Calculated properties

| Formula | Space group | System | Theory | Lattice thermal conductivity along c at 700 K by the Boltzmann equation in r2SCAN [W/(m K)] |
|---|---|---|---|---|
| GaZnAsS | R3m | temperature: 700 | r²SCAN+rVV10 | 7.90 |